Calculated properties

Task: estimate the DFT-r2SCAN result for LaFeAl4 (P2_1/m, #11).
Answer: net moment 0.0 μB per atom

Q: What does DFT-r2SCAN give for Fe2PdPt9 (P4/mmm, #123)?
A: The magnetisation is 0.66 T and the spin polarisation at Fermi level is -2 %.

Task: estimate the DFT-r2SCAN result for TiVZn6 (P-6m2).
Answer: mean Bader basin volume (Ti) 11.1 Å³, mean Bader basin volume (V) 12.0 Å³ and mean Bader basin volume (Zn) 15.2 Å³

Task: estimate the r2SCAN+rVV10 result for Cs2SiB4S9 (C2).
Answer: volume 24 Å³ per atom

Q: What does DFT-r2SCAN give for La2ScAl (P2_1/m, #11)?
A: The colour CIELAB (L*) is 81, the colour CIELAB (a*) is 0.00, the colour CIELAB (b*) is 0.00 and the colour CIELAB (C*) is 0.00.

Q: What does DFT-r2SCAN give for CaYCu2Si2 (P-3m1)?
A: The shear modulus is 50.4 GPa, the Young's modulus is 126 GPa, the Poisson ratio is 0.25, the density is 4.46 g/cm³, the hydrostatic bulk modulus is 79.2 GPa and the universal anisotropy index is 0.21.

Q: What does r2SCAN+rVV10 give for Ba2SrIn2As4 (C2/m, #12)?
A: The elastic constant (C46) is 0.3 GPa.

Task: estimate the DFT-r2SCAN result for Pr3Al4Si6 (P-3m1, #164).
Answer: unscreened plasma energy of free electrons 3.65 eV, least unscreened plasma energy over polarisations 1.33 eV, lowest plasmon 14.92 eV, sunlight absorbed by an opaque piece 47 %, daylight through a 10 nm film 24 % and width of hyperbolic range 0.16 eV

Task: estimate the DFT-r2SCAN result for In3S4 (Fd-3m, #227) (remark: metallic, and in good metals electrons carry most of the heat).
Answer: electronic thermal conductivity by Wiedemann Franz at 300 K 5.0 W/(m K), bulk over shear modulus 5.44, longitudinal sound speed 4.05 km/s, transverse sound speed 1.56 km/s, mean sound speed 1.77 km/s, Debye temperature 182 K and minimum lattice thermal conductivity 0.48 W/(m K)

Task: estimate the DFT-r2SCAN result for A15 V3Pd.
Answer: shear modulus 91.7 GPa, Young's modulus 236 GPa, Poisson ratio 0.29, density 7.79 g/cm³, hydrostatic bulk modulus 184 GPa and universal anisotropy index 0.47

Task: estimate the r2SCAN shifted to the HSE06 gap result for CeZr2GeO8 (I-42m, #121).
Answer: refractive index at 589 nm (across c) 2.24 and refractive index at 589 nm (along c) 2.20

Task: estimate the r2SCAN+rVV10 result for YPoBr (Pmmn).
Answer: volume 36 Å³ per atom

Q: What does r2SCAN+rVV10 give for Zn(NH3)CO3 (Pna21)?
A: The field gradient Vzz (N) is -4.22 ×10²¹ V/m², the field gradient's asymmetry (N) is 0.04, the quadrupole coupling size (N) is 2.08 MHz and the highest NQR line (N) is 1.58 MHz.

Q: What does DFT-r2SCAN give for FePd5Au2 (I4/mmm)?
A: The resistivity times mean free path along worst axis is 12.2 ×10⁻¹⁶ Ω m² and the spin polarisation of current is 53 %.

Q: What does r2SCAN+rVV10 shifted to the HSE06 gap give for Ba2Cu2PaSe5 (C2/m, #12)?
A: The theoretical onset above band gap is 0.34 eV, the onset of direct absorption at 10 per μm is 3.31 eV, the direct absorption at 589 nm is 1.4 per μm and the efficiency of an ideal solar cell 0.5 μm thick by direct absorption is 21.0 %.

Q: What does DFT-r2SCAN give for Sc4RhAgGa2 (R-3m, #166)?
A: The permittivity at 633 nm (ε1) is 2.3 and the permittivity at 633 nm (ε2) is 12.

Task: estimate the DFT-r2SCAN result for MoZn2Al (P4/mmm, #123).
Answer: states at the Fermi level per eV per atom of its element (Mo 4d) 1.31, states at the Fermi level per eV per atom of its element (Zn 3d) 0.013 and states at the Fermi level per eV per atom of its element (Al 3p) 0.18

Task: estimate the r2SCAN shifted to the HSE06 gap result for Nb2Si2O8(SO4) (Cc, #9).
Answer: onset of direct absorption at 1 per μm 4.93 eV, theoretical onset above band gap 0.08 eV, onset of direct absorption at 10 per μm 5.33 eV, direct absorption at 589 nm 0.00 per μm and efficiency of an ideal solar cell 0.5 μm thick by direct absorption 0.0 %

Q: What does DFT-r2SCAN give for MgScNpO6 (P-31c, #163)?
A: The field gradient Vzz (Mg) is 0.53 ×10²¹ V/m², the field gradient's asymmetry (Mg) is 0.00, the quadrupole coupling size (Mg) is 2.57 MHz, the highest NQR line (Mg) is 0.772 MHz, the field gradient Vzz (Sc) is 0.49 ×10²¹ V/m² and the field gradient's asymmetry (Sc) is 0.00.

Q: What does r2SCAN+rVV10 give for Cs2Ag2PuTe4 (C2/m)?
A: The field gradient Vzz (Cs) is -4.80 ×10²¹ V/m², the field gradient's asymmetry (Cs) is 0.08, the quadrupole coupling size (Cs) is 0.398 MHz, the highest NQR line (Cs) is 0.085 MHz, the field gradient Vzz (Ag) is 0.75 ×10²¹ V/m² and the field gradient's asymmetry (Ag) is 0.38.

Task: estimate the DFT-HSE06 result for KAgSrCl4 (P2_1/m, #11).
Answer: theoretical band gap 4.7 eV

Q: What does DFT-r2SCAN give for La2GaSi3 (Imm2)?
A: The interband ε2 (0.5 eV) is 62, the interband ε2 (0.75 eV) is 29, the interband ε2 (1 eV) is 29, the interband ε2 (1.25 eV) is 25, the interband ε2 (1.5 eV) is 21 and the interband ε2 (2 eV) is 16.

Q: What does DFT-r2SCAN give for Cm6WO12 (R-3, #148)?
A: The hole mass (in the ab plane) is 10 m_e and the hole mass (along c) is 6.8 m_e.

Q: What does r2SCAN+rVV10 give for RbTeS3 (P-1, #2)?
A: The theoretical least direct gap is 1.61 eV and the theoretical band gap with spin-orbit coupling is 1.57 eV.